Compound & Symmetry & Theory & Lowest optical phonon at the zone centre (negative if imaginary) [cm⁻¹] \\
\hline
Cd4Al & Immm & r²SCAN & 44.34 \\